First-principles data

RbCo$_{2}$SbBr$_{8}$ (R$\bar{3}$) by r2SCAN+U+rVV10 => E$_{f}$ -0.84 eV per atom
Cs$_{2}$Hg$_{2}$NiBr$_{8}$ (P$\bar{1}$) by r2SCAN+U+rVV10 => mean Bader effective charge Q$_{B}$ of Cs 0.84 e, mean Bader effective charge Q$_{B}$ of Hg 0.71 e, mean Bader effective charge Q$_{B}$ of Ni 1.00 e, mean Bader effective charge Q$_{B}$ of Br -0.51 e
TaWMn$_{4}$ (F$\bar{4}$3m) by r²SCAN => EFG tensor eigenvalue V$_{zz}$ for Mn -1.56 ×10²¹ V/m², electric field gradient asymmetry η at the manganese nucleus 0.44, Mn NQCC (absolute value) 12.5 MHz, position of the highest-frequency peak in the manganese NQR spectrum 3.61 MHz
HfTi6Nb (Amm2) by r²SCAN => product of resistivity and electron mean free path along the least favourable axis 40.5 ×10⁻¹⁶ Ω m²
Sr3Mn2IrO9 (P-3m1) by r2SCAN+U => density of states at the Fermi level with spin-orbit coupling 0.30 per eV per atom
RbPu(SO4)2 (P2/c) by r2SCAN+U => Pu-site μ$_{spin}$ magnitude (incl. SOC) 4.34 μ_B
Sr$_{2}$MgCl$_{6}$ (P2$_{1}$/c) by r2SCAN+rVV10 shifted to the HSE06 gap => refractive index in the long-wavelength limit 1.74, high-frequency relative permittivity 3.02, index of refraction at 589 nm 1.76, static electronic birefringence 0.015, double refraction for 589 nm light 0.015, Abbe number 48
FeNi$_{4}$Al$_{5}$ (P4/mmm) by r²SCAN => EFG tensor eigenvalue V$_{zz}$ for Fe 0.56 ×10²¹ V/m², electric field gradient asymmetry η at the iron nucleus 0.50
PuMgNi$_{2}$As$_{2}$ (P$\bar{3}$m1) by r²SCAN => average volume per atom 16.4 Å³ per atom
Ba$_{2}$PbB$_{6}$O$_{12}$ (R$\bar{3}$c) by r2SCAN shifted to the HSE06 gap => photon energy hν at the 1 per micron onset of direct absorption 5.59 eV, theoretical energy difference ΔE (absorption onset minus band gap) 0.16 eV, photon energy hν at the 10 per micron onset of direct absorption 5.63 eV, α$_{direct}$ at λ = 589 nm 0.00 per μm, ideal solar cell efficiency for a 0.5 μm thick absorber with direct absorption only 0.0 %
SrCa$_{8}$Sb$_{6}$ (R$\bar{3}$) by r²SCAN => r2SCAN band gap without spin-orbit coupling 1.33 eV
SnVF$_{4}$ (Cmmm) by r2SCAN+U => depth of the opposite-spin VBM below the overall VBM 1.84 eV, opposite-spin conduction band edge above the CBM 0.03 eV